Simulation summary

Formula; Case; measured; Functional; Result
B1 TaC; under biaxial strain of +1.6% in the (001) plane; "unstrained TaC (Fm-3m): electron–phonon coupling constant = 0.62; unstrained TaC (fcc, Fm-3m): resistivity = 30 μΩ cm (pyrolytic deposit)"; DFT-PBEsol; "frequency of the lowest Γ-point optical mode (negative values denote imaginary frequencies) 507.5 1/cm; ρ_c (phonon-limited, 300 K) 15.00 μΩ-cm; electron-phonon coupling strength λ 0.872; electron mean free path (EMFP) at room temperature 4.029 nm"
omega-phase Ti; -; -; DFT-PBE; frequency of the lowest Γ-point optical mode (negative values denote imaginary frequencies) 135.4 1/cm